{"compound": "H interstitial in amorphous In-Ga-Zn-O (In:Ga:Zn = 2:2:1)", "system": "independent structural model 4 with 168 atoms", "method": "HISS + transition-state theory with r2SCAN prefactors", "remark": "a learned potential made the glass; the activation energy is too high, to judge by measurements", "log D (base 10, D in cm²/s) at 100 °C with EF pinned at the CBM and trapping in the -1 charge state": -24.4, "log D (base 10, D in cm²/s) at 200 °C with EF pinned at the CBM and trapping in the -1 charge state": -19.5, "log D (base 10, D in cm²/s) at 300 °C with EF pinned at the CBM and trapping in the -1 charge state": -16.3, "log D (base 10, D in cm²/s) at 400 °C with EF pinned at the CBM and trapping in the -1 charge state": -14.1}
{"compound": "SiMe3F adsorbed on α-cristobalite SiO2(101) with 2.4 OSiMe3 and 2.4 OH per nm²", "system": "0.61 intact molecules per nm²", "method": "r2SCAN+rVV10", "remark": "distant slab atoms move, so it may depend on the cell's size; one of several forms of this termination", "adsorbate net charge from Bader analysis [e]": 0.00, "vacuum-level change caused by the adsorbate [eV]": -0.10}